Calculated properties

r²SCAN gives GaAlTeO6 (space group P42nm) (at 300 K) a cubic forces at classical thermal displacements percent of harmonic of 11, a four phonon percent of heat carrying phonons scattering of 2 and a tunnelling percent of conductivity of 1.